Simulation summary

compound & symmetry & functional & D(E) averaged from about 0.2 eV below to about 0.2 eV above E$_{F}$ [states/eV per atom] \\
\hline
Ta$_{2}$W$_{4}$Ti & No. 166 & optB86b-vdW & 0.973 \\
HfRuIr$_{6}$ & No. 123 & LDA (VWN) & 0.812 \\